Simulation summary

With DFT-r2SCAN, we obtain for KUF6 [R-3] a V/N of 16 A^3/atom.

Calculations on Cs5CuSb2 [R-3m] with PET-MAD-S 1.6 (machine-learned potential) yield a V/N of 44 A^3/atom.

Calculations on Ti4CuSi4 [C2/m] with DFT-PBEsol yield a V/N of 14 A^3/atom.

Calculations on La2Ni3Pd2Au2 [Fmm2] with DFT-HSE06 yield a V/N of 18 A^3/atom.

With MACE-MPA-0 (machine-learned potential), we obtain for InGaAl10Sb2As10 [Fmm2] a V/N of 25 A^3/atom.

With DFT-PBEsol, we obtain for LiGeBiTe3 [P3m1] a V/N of 28 A^3/atom.

With SevenNet-0 (machine-learned potential), we obtain for CuAg [Pmma] a V/N of 15 A^3/atom.

With DFT-HSE06, we obtain for SrPbSTe [R3m] a V/N of 32 A^3/atom.

Calculations on CaPbTeS [P4/mmm] with revTPSS yield a V/N of 30 A^3/atom.

With SevenNet-0 (machine-learned potential), we obtain for La2Ni2GeAs [Amm2] a V/N of 21 A^3/atom.

With DFT-r2SCAN, we obtain for Mn4AlFeCo2C8 [C2] (remark: doubtful) a V/N of 10 A^3/atom.

Calculations on PtNiAl3 [P3m1] with DFT-PBEsol yield a V/N of 15 A^3/atom.

With SevenNet-0 (machine-learned potential), we obtain for TaTi2Nb12 [I4/m] a V/N of 18 A^3/atom.

Calculations on Zr2N2Se [P6_3/mmc] with r²SCAN+rVV10 yield a V/N of 15 A^3/atom.

With DFT-r2SCAN, we obtain for Sc2Rh3Ga [P-3m1] a V/N of 15 A^3/atom.

With DFT-r2SCAN, we obtain for PdCuO2 [R-3m] (remark: doubtful: a missing or small moment may come from starting with too little spin, or none) a V/N of 11 A^3/atom.